First-principles data

crystal, symmetry, case, functional, conduction band minimum below the vacuum level [eV]
InGa4PSb4, Cm, "(010) surface, 8.6 Å film", PBEsol+D3(BJ), 3.83
(001)-oriented tetragonal ZrGeO4 surface, "I4_1/a, no. 88", 5.3 Å thick, MS2, 3.49
Zn5S3SeTe, Imm2, "(100) surface, 4.0 Å film", GGA-PBE, 3.34
(010)-oriented orthorhombic ordered In0.5Ga0.5N surface, "Pmc2_1, no. 26", 11.8 Å thick, HSE06@PBE, 4.58